DFT results

ScMg4Cu5 (P4/mmm); r2SCAN; resistivity–mean free path product along the worst axis 12.3 ×10⁻¹⁶ Ω m²
Ta2Nb3Au (P4/mmm, No. 123); r2SCAN; resistivity–mean free path product along the worst axis 15.2 ×10⁻¹⁶ Ω m²
Hf2Pd2Au (Cmcm, No. 63); r2SCAN; resistivity–mean free path product along the worst axis 20.0 ×10⁻¹⁶ Ω m²
Mg14ZrSn (Amm2, No. 38); r2SCAN; resistivity–mean free path product along the worst axis 23.3 ×10⁻¹⁶ Ω m²
BaPt2GaSi (P4/nmm); r2SCAN; resistivity–mean free path product along the worst axis 32.3 ×10⁻¹⁶ Ω m²
VFe6Ge (P4/mmm, No. 123); r2SCAN; resistivity–mean free path product along the worst axis 15.9 ×10⁻¹⁶ Ω m²; transport spin polarisation 51 %
RuCuAl2 (P4/mmm, No. 123); r2SCAN; resistivity–mean free path product along the worst axis 13.3 ×10⁻¹⁶ Ω m²
Mg3CuGa12 (P4/mmm, No. 123); r2SCAN; resistivity–mean free path product along the worst axis 10.4 ×10⁻¹⁶ Ω m²